RuGa2Al6 [P-62m] by hybrid DFT (HSE06) → ΔH_f -0.3 eV atom⁻¹
Ba₃OS₂ [P3̄m1] by LAK → ΔH_f -2.5 eV atom⁻¹
Hf₃VO₈ [Immm] by DFT (LDA) (remark: doubtful: it includes the strain energy of another functional's geometry) → ΔH_f -3.6 eV atom⁻¹
Ca₃GaN₃ [P4/mmm] by hybrid DFT (HSE06) → ΔH_f -0.6 eV atom⁻¹